DFT results

hydroxyl-terminated monoclinic HfO2(-111) with 2.3 terminal and 2.3 bridged OH per nm², those unreacted O-H bonds that were held in place (2 per cell) around the step O-H* + TaCl5 → O-TaCl4* + HCl, 1.3 nm² supercell by finite-field PBEsol (remark: not checked against measurements; the product may have lower forms; each bond is taken as a local mode) => combined infrared band strength of their stretches following the step, for polarisation normal to the surface 19 km/mol
β-Si3N4(0001) (NH2: 6.0 nm⁻², NH: 6.0 nm⁻²), those unreacted N-H bonds that were held in place (23 per cell) around the step N-H* + SiH2I2 → N-SiH2I* + HI, 1.5 nm² supercell by finite-field PBEsol (remark: not checked against measurements; the product may have lower forms; each bond is taken as a local mode) => combined infrared band strength of their stretches following the step, for polarisation normal to the surface 207 km/mol
hydroxylated α-Al2O3(0001), with 15.3 bridging OH per nm², those unreacted O-H bonds that were held in place (16 per cell) around the step O-H* + SiMe3(NMe2) → O-SiMe3* + HNMe2, 1.4 nm² cell by finite-field PBEsol (remark: not checked against measurements; the product may have lower forms; each bond is taken as a local mode) => combined infrared band strength of their stretches following the step, for polarisation normal to the surface 79 km/mol